{"compound": "CaGa2Si2As2", "space_group": "R-3m", "method": "r2SCAN+rVV10", "cell volume per atom [Å^3/atom]": 21.8}
{"compound": "Mg2O4Sn", "space_group": "Cmmm", "method": "HSE", "calculated smallest valence-to-conduction band separation at the same k-point [eV]": 5.18}
{"compound": "Bi2Cs2NbO12RbV2", "space_group": "C2/c", "system": "(110) face", "method": "GGA-PBEsol", "specific surface energy [J/m^2]": 0.34}
{"compound": "As17Cd8Mg2Sb3", "space_group": "C2", "method": "HSE", "calculated smallest valence-to-conduction band separation at the same k-point [eV]": 1.26}
{"compound": "CdTe", "method": "QSGW with the vertex", "fundamental gap from vertex-corrected quasiparticle self-consistent GW [eV]": 1.83, "lowest direct QP bandgap (QSGW incl. vertex correction) [eV]": 1.83, "experimental value": "band gap 1.5 eV (zinc blende), band gap 1.45 eV (298 K)"}
{"compound": "Ru2HfSi", "space_group": "Fm-3m", "system": "temperature: 900, bands: hse06, carriers: electrons, doping: 19", "method": "AMSET without the carriers' screening of phonons (r2SCAN's bands fitted to HSE06's, with spin-orbit coupling)", "S (AMSET, ne = 10¹⁹ cm⁻³, T = 900 K) [μV K⁻¹]": -469, "peak n-type thermoelectric power factor S²σ at 900 K from AMSET [μW/(cm K²)]": 68.4, "n-type PF_max at 900 K (AMSET, best axis) [μW/(cm K²)]": 68.4, "thermoelectric power factor (PF) anisotropy ratio, best/worst axis, with electron doping optimised for the best axis (AMSET, T = 900 K)": 1.0, "ZT at optimal n-type doping (T = 900 K, assumed κL)": 2.73}
{"compound": "LiCr(TeO3)2", "space_group": "P3", "system": "(01-11) surface", "method": "r2SCAN+U", "specific surface energy [J/m^2]": 0.79}
{"compound": "Te3Ti", "space_group": "P21/m", "system": "(101) face", "method": "r2SCAN+rVV10", "specific surface energy [J/m^2]": 0.26}
{"compound": "Sc3V5N", "space_group": "P4/mmm", "method": "r²SCAN", "K0 [GPa]": 124}
{"compound": "AlPSi", "space_group": "Pmn21", "method": "DD-r2SCANH", "excess of the smallest direct bandgap over the fundamental bandgap at the DD-r2SCANH level [eV]": 0.04}
{"compound": "B6HfTi2", "space_group": "R-3m", "system": "spin-orbit: if heavy", "method": "the Boltzmann equation for a metal (on r2SCAN's electron-phonon coupling, with PBEsol's spin-orbit correction)", "r2SCAN electron-phonon resistivity at 300 K, SOC-corrected where applicable [uOhm cm]": 6.88, "electrical resistivity due to phonon scattering at 300 K in the direction of highest conductivity (r²SCAN plus any spin-orbit coupling correction) [uOhm cm]": 6.42, "resistivity anisotropy ρ_max/ρ_min (r2SCAN, with any spin-orbit correction)": 1.25, "r2SCAN electron mean free path at 300 K, including any spin-orbit correction [nm]": 36.9, "electron Drude lifetime τD at T = 300 K from r2SCAN, with spin–orbit correction if any [fs]": 48.1, "r2SCAN square-wire resistivity ρ (w = 8 nm, T = 300 K, any SOC correction included) [uOhm cm]": 30.2}
{"compound": "K2S4Se", "space_group": "P41212", "method": "r²SCAN", "density ρ [g/cm^3]": 2.22, "energy above the convex hull of competing phases [meV per atom]": 14, "crystal binding energy relative to isolated atoms [eV atom⁻¹]": 2.98}
{"compound": "Re3Ni", "space_group": "P63/mmc", "system": "(0001) surface, no spin", "method": "r²SCAN", "electron work function [eV]": 5.41}
{"compound": "Cl3O3Ta2", "space_group": "Cmmm", "system": "gap: HSE06, wavelength: 605, thickness: 500", "method": "r2SCAN with independent particles and HSE06's gap, where absorption reaches 1 per μm", "remark": "by direct transitions alone, 2.59 eV above the indirect gap", "photon energy at which the absorption coefficient reaches 1 μm⁻¹ [eV]": 3.35}
{"compound": "Fe2Pd", "space_group": "Immm", "system": "start: r²SCAN", "method": "G₀W₀@r2SCAN", "G0W0 quasiparticle lifetime of electrons 2 eV above the Fermi level [fs]": 2.4, "G0W0 electron inelastic scattering length at 2 eV [nm]": 0.7, "hot-hole lifetime at 2 eV (G0W0) [fs]": 6.1, "inelastic mean free path (IMFP) of 2 eV holes from G₀W₀ [nm]": 1.5, "G0W0 electron inelastic scattering length at 5 eV [nm]": 1.1, "ratio of majority-spin to minority-spin electron inelastic mean free paths at 2 eV (G0W0)": 32.1}
{"compound": "O3SnSr", "space_group": "Cmcm", "system": "(131) face", "method": "r²SCAN", "specific surface energy [J/m^2]": 1.14}